LAK gives O3-type NaCrS2 (11-20) in R-3m (7.1 Å film) (remark: doubtful: it includes the strain energy of another functional's geometry) a surface energy of 0.9 J/m².

PBEsol gives hcp Tc (10-10) in P6_3/mmc (11.8 Å film) a surface energy of 2.9 J/m².

MS2 gives As3 I1 Zn2 (0 0 1) in C2/c (3.9 Å film) (remark: doubtful: it includes the strain energy of another functional's geometry) a surface energy of 0.4 J/m².

As measured, Ni (Fm-3m) has a mean surface energy of 1.9 J/m² (solid-vapour, near melting point). PET-OMat-S (machine-learned potential) predicts that hexagonal close-packed Ni (10-10) (4.2 Å film) has a surface energy of 2.0 J/m².

MACE-MPA-0 (machine-learned potential) gives the (110) surface of rock-salt LaSb in Fm-3m (4.6 Å film) a surface energy of 0.8 J/m².

PET-MAD-S 1.6 (machine-learned potential) predicts that cubic Rb2SnBr6 (1 1 1) (6.4 Å film) has a surface energy of 0.1 J/m².

PET-OMat-S (machine-learned potential) gives fluorite-type AuIn2 (1 1 1) (3.8 Å film) a surface energy of 0.4 J/m².

PBEsol predicts that C2 Hf1 Si1 (11-20) in P3m1 (6.6 Å film) has a surface energy of 1.7 J/m².

PBEsol gives Al5 Mg1 (0 1 0) in C2/m (4.4 Å film) a surface energy of 1.0 J/m².

PET-OMat-S (machine-learned potential) gives Hg1 Mg2 Te5 Zn2 (11-20) in R3m (4.5 Å film) a surface energy of 0.2 J/m².

PBEsol gives B1 NaF (0 0 1) (11.6 Å film) a surface energy of 0.3 J/m².

r2SCAN gives Al1 In1 N3 Y1 (11-20) in P3m1 (6.5 Å film) a surface energy of 1.6 J/m².

PBE predicts that Ca1 Sb2 Zn2 (11-20) in P-3m1 (8.7 Å film) (remark: doubtful: it includes the strain energy of another functional's geometry) has a surface energy of 0.4 J/m².

PET-MAD-S 1.6 (machine-learned potential) gives Ca1 H4 Rb2 (0 0 1) in I4/mmm (21.9 Å film) a surface energy of 0.2 J/m².

PBE predicts that Hf2 Ni1 Ru1 (1 1 0) in P4/mmm (9.1 Å film) has a surface energy of 1.8 J/m².

PBEsol gives Pb1 S2 Ta1 (11-20) in P6_3/mmc (6.8 Å film) (remark: doubtful: it includes the strain energy of another functional's geometry) a surface energy of 1.2 J/m².